First-principles data

Task: estimate the PBEsol ΔSCF on r²SCAN+rVV10 geometries result for a surface O atom (bonded to Si, and to Hf of the adsorbate; 0.2 Å above the adsorbate-free surface's top heavy atom) beside the adsorbed product of the step O-Hf(MeCp)2(OMe)* + H2S → O-Hf(MeCp)2(SH)* + MeOH (earlier: Hf(MeCp)2Me(OMe) binds at O-H and loses Me as CH4) on α-cristobalite SiO2(101) with 4.9 single silanols per nm² (coverage 0.61 per nm²) (remark: its lab check passed, but had no case like this; the product may have lower forms).
Answer: O 1s core-electron binding energy (CEBE) from the adsorbate-free substrate's vacuum level on a scale anchored to one measured line 536.48 eV and O 1s chemical shift referenced to the substrate's own O 1s line -1.46 eV

Q: What does HSE06 ΔSCF on r²SCAN+rVV10 geometries give for a surface O atom (bonded to 3 Al, and to Ta of the adsorbate; 1.7 Å below the adsorbate-free surface's top heavy atom) beside intact adsorbed TaF5 on Al2O3 (amorphous, 7.2 surface OH per nm²) (adsorbed at a surface density of 0.90 × 10¹⁴ per cm²) (remark: its lab check passed, but had no case like this; one small patch, and a learned potential made the glass; the surface is metastable, as it has a lower form; a bond of the surface opens)?
A: The O 1s core-electron binding energy (CEBE) from the adsorbate-free substrate's vacuum level on a scale anchored to one measured line is 536.14 eV and the O 1s chemical shift referenced to the substrate's own O 1s line is 0.15 eV.

Task: estimate the r²SCAN ΔSCF on r²SCAN+rVV10 geometries result for an O atom (bonded to H and C; donating an H bond to O) of intact adsorbed EtCOOH on hydroxylated monoclinic HfO2(-111), with 2.3 terminal OH and 2.3 bridging OH per nm² (coverage 0.76 per nm²) (remark: its lab check passed, but had no case like this; at best metastable, as a reacted form is lower).
Answer: O 1s core-electron binding energy (CEBE) from the adsorbate-free substrate's vacuum level on a scale anchored to one measured line 538.19 eV, O 1s chemical shift referenced to the substrate's own O 1s line 2.98 eV, O 1s XPS shift due to initial-state effects, measured from the substrate's own peak 1.52 eV and final-state (screening) contribution to the O 1s binding energy shift from the substrate line 1.46 eV